DFT results

Compound & Case & Method & Remark & Quadrupole coupling C_Q of ¹⁷O [MHz] & Field-gradient asymmetry η \\
\hline
amorphous InGaZnO4 & O atom (bonded to 3 In; 3.20 Å from the defect) at an O vacancy (charge +2; the missing O was bonded to 2 In and 1 Ga; nearest metals In at 2.3 Å, Ga at 2.9 Å, In at 3.0 Å, Ga at 3.7 Å and Ga at 3.8 Å) & r²SCAN & such values missed their lab check; a learned potential made the glass; the sign means little, as η is near 1 & 4.33 & 0.94 \\